Calculated properties

With r²SCAN, we obtain for the (100) surface of CrPuO3 (Pnma) (ending in 2 O over Pu) a local moment on the plutonium atoms nearest the surface of 4.37 μ_B and a local moment on the chromium atoms nearest the surface of 2.28 μ_B.
With r²SCAN, we obtain for the (110) face of UV2Al20 (Fd-3m) (terminated by half a plane of VAl over 2 Al) a local moment on the uranium atoms nearest the surface of 2.29 μ_B.
With r²SCAN, we obtain for the (001) surface of NpAu2Si2 (I4/mmm) (ending in half a plane of Au over Si) a local moment on the neptunium atoms nearest the surface of 3.75 μ_B.
With r²SCAN+U, we obtain for the (20-1) surface of LiCeP4O12 (C2/c) (ending in O over O and P) a local moment on the cerium atoms nearest the surface of 0.94 μ_B.
With r²SCAN, we obtain for the (100) surface of Co2VGa (Fm-3m) (ending in half a plane of Co over VGa) a local moment on the cobalt atoms nearest the surface of 1.37 μ_B.
Calculations on the (100) face of BaCu(PO4)F (P212121) (terminated by O over O) with r²SCAN yield a local moment on the copper atoms nearest the surface of 0.67 μ_B.